Calculated properties

compound	space group	case	functional	result
Cu$_{2}$NiCo	No. 156	neutral v$_\text{Co}$, 36 atoms/cell	r²SCAN+rVV10	density of states within about 0.4 eV of the Fermi level 0.699 states/eV per atom; spin polarisation near the Fermi level -59.41 %; net spin moment of the cell 21.25 μB; largest spin moment on one atom 2.032 μB
La$_{8}$AsTe$_{4}$S$_{3}$	No. 166	-	HISS	density of states within about 0.4 eV of the Fermi level 0.336 states/eV per atom
V$_{3}$NbTa$_{4}$C$_{8}$	No. 25	Ge$_\text{C}$ (site 4 of 6), sublattice concentration 1/16	DFT-HSE06	density of states within about 0.4 eV of the Fermi level 0.273 states/eV per atom
Mo$_{2}$Sn$_{2}$S$_{7}$Te	No. 8	N$_\text{S}$ (site 4 of 5), sublattice concentration 1/28	optB88-vdW	density of states within about 0.4 eV of the Fermi level 0.412 states/eV per atom